Simulation summary

Q: What does rev-vdW-DF2 give for the ring opening of adsorbed cyclo[SiSiSi] to adsorbed SiSiSi on Ru(10-15) (remark: not checked against measurements; an adsorbate's atoms are at most weakly bonded to each other)?
A: The reaction energy (each species adsorbed separately) is -0.92 eV.

Task: estimate the rev-vdW-DF2 result for SiH3* dissociation to SiH2* + H* on Si-terminated PtSi(011) (cell axes ordered b < a < c) (remark: not checked against measurements).
Answer: reaction energy (each species adsorbed separately) -0.28 eV

Q: What does r2SCAN+rVV10 give for the reaction BH3(g) + H* → BH2* + H2(g) (exchange with a surface group; the two bonds swap partners) at a surface Ge atom on Ge(001)-(2×1):H (2.56 nm² slab cell) (remark: not checked against measurements)?
A: The reaction energy (from the separated reactants to the separated products) is -0.18 eV.

Task: estimate the RPBE//rev-vdW-DF2 result for CH2C(C)CH2* → CH2CC* + CH2* on Al-terminated θ-CuAl2(001) (remark: not checked against measurements; the surface itself rearranges).
Answer: reaction energy (each species adsorbed separately) 0.14 eV

Task: estimate the r2SCAN+rVV10//rev-vdW-DF2 result for SiI3N(CH3)2* → N(CH3)2* + SiI3* on the Si-terminated C49-TiSi2(021) surface (a < c < b) (remark: not checked against measurements; the surface itself rearranges; an adsorbate has partly split).
Answer: reaction energy (each species adsorbed separately) -1.17 eV

Task: estimate the RPBE//r2SCAN+rVV10 result for the reaction Ge (second layer) + Si (top layer) → Ge (top layer) + Si (second layer) (direct exchange between the top two layers; the two bonded atoms swap places directly, with no adatom or vacancy to help) on 2×1-reconstructed clean Si(001) surface at +3.0% biaxial in-plane strain (2.51 nm² slab cell) (remark: not checked against measurements; a bare dimer is flat rather than buckled in some state; on this stretched face a flat dimer may be lower; other bonds change too).
Answer: reaction energy -0.33 eV

Task: estimate the rev-vdW-DF2//r2SCAN+rVV10 result for the reaction Si-H* + Ru(EtCp)(dmpd) → Si-Ru(dmpd)* + EtCpH (with further changes of bonds; Ru(EtCp)(dmpd) = (2,4-dimethylpentadienyl)(ethylcyclopentadienyl)ruthenium) on Si(100)-(2×1) with H-Si-Si-H surface dimers (one H per dimer atom) (lateral cell area: 1.18 nm²) (remark: not checked against measurements; other bonds change too).
Answer: reaction energy (from the separated reactants to the separated products) 0.48 eV and desorption energy of the gaseous product 0.21 eV

Q: What does r2SCAN+rVV10//rev-vdW-DF2 give for the bond scission of adsorbed MoHF5 that gives MoF5* and H* on molybdenum (110) (remark: this method puts whole depositions too far uphill)?
A: The reaction energy (each species adsorbed separately) is -0.86 eV.

Task: estimate the r2SCAN on r2SCAN+rVV10 geometries result for the reaction Si-C + H2O → Si-OH + H-C of one molecule with one Si-C bond in amorphous Si40C44H60 (SiC:H, [H] = 42 at.%) (single site chosen for low TS energy, bond length: 1.92 Å, attacked Si coordination: 1 H + 3 C, leaving C coordination: 4 Si, angles to the bond at that C: 82°, 110°, 130°) (remark: the same calculation in r2SCAN+rVV10 missed its lab check on reaction energies; the glass is a bond-switching model).
Answer: reaction energy (from the free gas and the empty glass, negative if favourable) -0.93 eV

Task: estimate the r2SCAN+rVV10 result for the reaction MoCl5 → MoCl4* + Cl* (opening one of the surface's Si-N bonds) on amorphous Si3N4 with 4.3 F and 4.3 NH per nm² (1.16 nm² cell) (remark: not checked against measurements; its edge-sharing tetrahedra may be unusually reactive; one patch of a glass that a learned potential made; the slab has a lower form).
Answer: reaction energy (from the separated reactants to the adsorbed products) -0.86 eV

Q: What does rev-vdW-DF2 give for the dissociation step *Co(C2H4)Cl → *CoCl + *C2H4 on the (0001) facet of Co (remark: this method puts whole depositions too far uphill)?
A: The reaction energy (each species adsorbed separately) is 0.28 eV.

Task: estimate the r2SCAN+rVV10//rev-vdW-DF2 result for the reaction hfac* → CF2C(O)CHC(CF3)O* + F* on Cu(111) (hfac: hexafluoroacetylacetonate) (remark: not checked against measurements).
Answer: reaction energy (each species adsorbed separately) -0.16 eV

Q: What does RPBE//rev-vdW-DF2 give for the reaction SiN(CH3)2* → N(CH3)2* + Si* on Si-terminated tetragonal WSi2(112) (remark: not checked against measurements)?
A: The reaction energy (each species adsorbed separately) is -0.64 eV.

Q: What does rev-vdW-DF2 give for hfac ligand transfer from BHOC(CF3)(CHC(CF3)(O))* to the Ir(111) surface to give BH* (hfac: hexafluoroacetylacetonate) (remark: not checked against measurements)?
A: The reaction energy (each species adsorbed separately) is 0.13 eV.

Task: estimate the r2SCAN+rVV10 result for the reaction O-H* + Ru(PhEt)(Et-chd) → O-Ru(PhEt)(Et-chd·H)* (Ru(PhEt)(Et-chd) = (1-ethyl-1,4-cyclohexadiene)(ethylbenzene)ruthenium) at a full inhibitor layer of (dimethylamino)trimethylsilane (bound by SiMe3(NMe2) + H* → SiC3H9* + C2H7N; 2.8 per nm²) on a-SiO2 with an OH site density of 4.1 sites/nm² (lateral cell area: 1.45 nm²) (remark: not checked against measurements; a spectator ligand has slipped on or left its metal; one patch of a glass that a learned potential made; the slab has a lower form).
Answer: reaction energy (from the separated reactants to the adsorbed products) 2.08 eV

Q: What does RPBE//rev-vdW-DF2 give for the C2H4* → CH2CH* + H* step on the Si-terminated RhSi(011) slab (MnP prototype, axes b < a < c) (remark: not checked against measurements)?
A: The reaction energy (each species adsorbed separately) is 0.31 eV.

Task: estimate the r2SCAN+rVV10 result for the reaction [C6H6N]* + MoO2Br2 → Br* + [C6H6N]MoO2Br at a full inhibitor layer of aniline (bound by aniline → C6H6N* + ½ H2; 4.5 per nm²) on bare TiN(100) (1.78 nm² cell) (remark: not checked against measurements; other bonds change too).
Answer: reaction energy (from the separated reactants to the separated products) 0.82 eV

Task: estimate the rev-vdW-DF2 result for the formation of NH* and OH* from NH2* and O* on the nitrogen-terminated (10-11) facet of ε-TaN (remark: not checked against measurements).
Answer: reaction energy (each species adsorbed separately) 0.46 eV

Task: estimate the rev-vdW-DF2 result for Al(C2H5)F2* → AlF2* + C2H5* on the Al-terminated γ-TiAl (110) surface (remark: this method puts whole depositions too far uphill).
Answer: reaction energy (each species adsorbed separately) 0.54 eV

Q: What does rev-vdW-DF2 give for the elementary step CH2CHCHCH2* + O* → CH2CHCHCH* + OH* on Rh(111) (remark: not checked against measurements)?
A: The reaction energy (each species adsorbed separately) is 0.18 eV.

Q: What does rev-vdW-DF2 give for the surface reaction CHNH2* → NH2* + CH* on the Si termination of HfSi(210) indexed with b < c < a (remark: not checked against measurements)?
A: The reaction energy (each species adsorbed separately) is -0.30 eV.

Task: estimate the r2SCAN+rVV10//rev-vdW-DF2 result for CH3C(CH2)N* → CH2C(CH2)N* + H* on Ni/Si-terminated NiSi(111) (remark: not checked against measurements; the surface itself rearranges).
Answer: reaction energy (each species adsorbed separately) -0.58 eV

Task: estimate the rev-vdW-DF2//r2SCAN+rVV10 result for the ligand transfer F* + AlCl(CH3)2 → CH3* + AlFCl(CH3), which hands CH3 to a top Ga atom (originally bonded to 3 F and 2 O; already with 1 CH3 in place of as many F) on surface-fluorinated β-Ga2O3(010), 11.6 F nm⁻² (lateral cell area of 1.37 nm²) (remark: not checked against measurements; the ligand ends on another atom; the surface is metastable, as it has a lower form).
Answer: reaction energy (from the separated reactants to the separated products) -1.33 eV

Q: What does r2SCAN+rVV10//rev-vdW-DF2 give for CO2* → CO* + O* on the Si-terminated tetragonal MoSi2(112) surface (remark: not checked against measurements)?
A: The reaction energy (each species adsorbed separately) is 0.05 eV.

Q: What does optB88-vdW//r2SCAN+rVV10 give for the reaction O-H* + SiH3Me → O-SiH2Me* + H2 (SiH3Me = methylsilane) on NH2/OH/NH-terminated amorphous Si2N2O (1.7, 3.4 and 3.4 groups/nm², respectively) (lateral cell area: 1.18 nm²) (remark: not checked against measurements; its edge-sharing tetrahedra may be unusually reactive; one patch of a glass that a learned potential made; the gaseous product is hardly bound there; the slab has a lower form)?
A: The reaction energy (from the separated reactants to the adsorbed products) is -1.14 eV.

Q: What does r2SCAN+rVV10//rev-vdW-DF2 give for the Al(C2H5)2Cl* fragmentation step giving Al(C2H5)Cl* + C2H5* on a NiAl(110) slab with an Al/Ni mixed termination (remark: this method puts whole depositions too far uphill)?
A: The reaction energy (each species adsorbed separately) is 0.03 eV.

Q: What does r2SCAN+rVV10 give for the reaction C3H9Si* + H2O → C3H10OSi + H* at a full inhibitor layer of (dimethylamino)trimethylsilane (bound by SiMe3(NMe2) + H* → SiC3H9* + C2H7N; 3.0 per nm²) on hydroxylated monoclinic ZrO2(-111), with 4.5 bridging OH per nm² (1.33 nm² cell) (remark: this method missed its lab check on layers' densities and losses)?
A: The reaction energy (from the separated reactants to the adsorbed products) is -0.31 eV, the reaction energy (from the separated reactants to the separated products) is 0.67 eV and the desorption energy of the gaseous product is 0.98 eV.

Task: estimate the optB88-vdW//rev-vdW-DF2 result for the reaction SiH2N(C(CH3)(NCH3))(CH3)* → SiHN(C(CH3)(NCH3))(CH3)* + H* on Si-terminated IrSi(011) (axes b < a < c) (remark: not checked against measurements).
Answer: reaction energy (each species adsorbed separately) -0.41 eV

Q: What does optB88-vdW//rev-vdW-DF2 give for the reaction CH3O* → CH3* + O* on Ni-terminated δ-Ni2Si(100) (axes b < a < c) (remark: not checked against measurements)?
A: The reaction energy (each species adsorbed separately) is -0.28 eV.

Q: What does r2SCAN+rVV10 give for the reaction Ru(PhEt)(Et-chd) → Ru(PhEt)* + Et-chd (Ru(PhEt)(Et-chd) = (1-ethyl-1,4-cyclohexadiene)(ethylbenzene)ruthenium) on AlN(0001) with three NH2 and one NH3 per four surface Al atoms (lateral cell area: 1.00 nm²) (remark: not checked against measurements; the polar slab has an unscreened field; the product isn't quite the equation's)?
A: The reaction energy (from the separated reactants to the separated products) is 1.64 eV.

Task: estimate the optB88-vdW//rev-vdW-DF2 result for the reaction SiF2I2* → SiF2I* + I* on Si-terminated NbSi2(10-12) (remark: not checked against measurements).
Answer: reaction energy (each species adsorbed separately) -1.51 eV

Task: estimate the r2SCAN+rVV10 result for the reaction H* + H* → H2(g) (recombinative desorption) at the two atoms of one dimer (In-H and P-H) on otherwise clean (2×4)-reconstructed (001) surface of InP with mixed dimers (2.77 nm² slab cell) (remark: not checked against measurements).
Answer: reaction energy (to the separated products) 0.35 eV, reaction energy (to the adsorbed products, before desorption) 0.30 eV and desorption energy of the gaseous product 0.06 eV